{"compound": "Nb3S10W2", "space_group": "P-3m1", "method": "r²SCAN", "shear modulus [GPa]": 27, "Young's modulus [GPa]": 66}
{"compound": "C2TaZr", "space_group": "R-3m", "method": "Ziman's formula (on r²SCAN's electron-phonon coupling, with PBEsol's spin-orbit correction)", "rise of the phonon-limited resistivity with temperature at 300 K [% per K]": 0.447}